Calculated properties

| Formula | Symmetry | Case | Method | Remark | Result |
|---|---|---|---|---|---|
| tetragonal AlNi4ZnP | P4/mmm, no. 123 | - | DFT-r2SCAN | - | density 7.252 g/cm³; mean NN distance 2.329 Å; length of lattice vector a 3.663 Å; length of lattice vector c 6.110 Å; mean bond length between the Zn site and its 12 nearest neighbours 2.555 Å |
| orthorhombic Zn3MgO2S2 | Pmm2, no. 25 | - | HISS | - | CBM effective mass 0.36 m₀ |
| orthorhombic Al3GaP3N | Pmm2, no. 25 | - | PET-OMAD-S (machine-learned potential) | - | isotropic shear modulus μ (Hill approximation) 49.35 GPa; Hill Young's modulus E_H 127.0 GPa; Poisson's ratio (Hill) 0.286; empirically estimated Vickers hardness 7.451 GPa; longitudinal sound speed in the polycrystalline material 7.296 km/s; transverse elastic wave velocity in the polycrystal 3.992 km/s |
| monoclinic Sn2CdI6 | C2/m, no. 12 | - | DFT-HSE06 | - | calculated E_g (direct) 2.564 eV |
| Ba3Sr3P3ICl2 | Cm | -2.4% biaxial strain in the (001) plane | PET-OMat-S (machine-learned potential) | - | lowest Γ-point phonon frequency excluding acoustic modes (imaginary reported as negative) 54.15 cm⁻¹ |
| rhombohedral KNaH2 | R3m, no. 160 | - | vdW-DF | - | lowest Γ-point phonon frequency excluding acoustic modes (imaginary reported as negative) 83.42 cm⁻¹ |
| orthorhombic CdMg7O8 | Cmmm, no. 65 | - | DFT-r2SCAN | - | density 4.330 g/cm³; mean NN distance 2.091 Å; length of lattice vector a 6.057 Å; lattice parameter b 12.10 Å; length of lattice vector c 4.297 Å; mean bond length between the Cd site and its 6 nearest neighbours 2.228 Å |
| HfPtAg2 | I4/mmm | - | DFT-r2SCAN | - | ΔH_f -0.40 eV/atom |
| orthorhombic ScPO4 | Cmmm, no. 65 | - | DFT-PBEsol | - | CBM effective mass 0.52 m₀ |
| Cu2Ag5 | C2/m | - | PET-OMat-S (machine-learned potential) | - | atomic volume 16.2 Å3/atom |
| cubic WSe3 | Pm-3m, no. 221 | - | DFT-r2SCAN | doubtful | lowest Γ-point phonon frequency excluding acoustic modes (imaginary reported as negative) -73.86 cm⁻¹ |
| tetragonal RbCsTe | P4/nmm, no. 129 | -3% isotropic strain within the (001) plane | DFT-PBEsol | - | static relative permittivity 5.9 |
| orthorhombic Hg3MgS2Te2 | Amm2, no. 38 | - | DFT-PBEsol | - | lowest Γ-point phonon frequency excluding acoustic modes (imaginary reported as negative) 13.62 cm⁻¹ |
| orthorhombic Si3CSn2 | Imm2, no. 44 | - | DFT-r2SCAN | - | density of states within about 0.2 eV of the Fermi energy 0.117 states/eV per atom |
| rhombohedral Cd5HgS4Te2 | R3, no. 146 | - | Stillinger-Weber (force field) | - | isotropic shear modulus μ (Hill approximation) 28.26 GPa; Hill Young's modulus E_H 72.28 GPa; elastic stiffness constant C11 92.12 GPa; elastic stiffness constant C12 36.87 GPa; elastic stiffness constant C13 32.71 GPa; elastic stiffness constant C33 100.9 GPa |
| tetragonal Cu2HfTiGe4 | P4mm, no. 99 | - | DFT-HSE06 | doubtful: it includes the strain energy of another functional's geometry | ΔH_f -0.39 eV/atom |